Simulation summary

Zr$_{2}$CoS$_{4}$ in Cm by HSEsol → max. atomic spin moment m$_{s}$ 1.632 μB
MgScCrS$_{4}$ in Imma by r²SCAN → max. atomic spin moment m$_{s}$ 2.908 μB
VSn$_{4}$S$_{3}$Se$_{7}$ in P3m1 by HISS → max. atomic spin moment m$_{s}$ 1.999 μB
copper(II) orthovanadate in P-1, vanadium-site hafnium, 1/4 substitution by r²SCAN → max. atomic spin moment m$_{s}$ 0.685 μB
MnTa$_{2}$F$_{12}$ in P-1 by SOGGA → max. atomic spin moment m$_{s}$ 4.563 μB
Ba2V3O9 in P21 by r²SCAN+rVV10 → max. atomic spin moment m$_{s}$ 0.768 μB
potassium hexafluoroosmate(V) in R-3m by r²SCAN → max. atomic spin moment m$_{s}$ 2.283 μB, median optical excitation energy 9.258 eV
Ni2Ge3O8 in C2/m, (110) surface, 4.9 Å film by r²SCAN+rVV10 → max. atomic spin moment m$_{s}$ 1.625 μB
cesium hexabromouranate(IV) in Fm-3m, (111) facet, thickness t = 12.7 Å by MGGAC → max. atomic spin moment m$_{s}$ 2.057 μB
CaFeO2 in P4/mmm by rSCAN → max. atomic spin moment m$_{s}$ 3.668 μB
TlIrCrO$_{6}$ in P312 by HSE06 (remark: doubtful) → max. atomic spin moment m$_{s}$ 2.370 μB
copper(II) tetracyanoborate in C2/m, two-dimensional (2D) nanosheet, 2-layer-thick film by r²SCAN+D3(BJ)-ATM → max. atomic spin moment m$_{s}$ 0.752 μB
gadolinium niobate in I4$_{1}$/amd by N12-SX → max. atomic spin moment m$_{s}$ 6.835 μB
Tl$_{2}$MnSnBr$_{6}$ in R-3 by MS0 → max. atomic spin moment m$_{s}$ 4.519 μB
hexagonal gadolinium oxysulfide in P-3m1, (10-11) facet, thickness t = 8.9 Å by PBEsol → max. atomic spin moment m$_{s}$ 6.855 μB
LaCe$_{3}$Ni$_{4}$Bi$_{4}$ in P-43m by r²SCAN → max. atomic spin moment m$_{s}$ 0.683 μB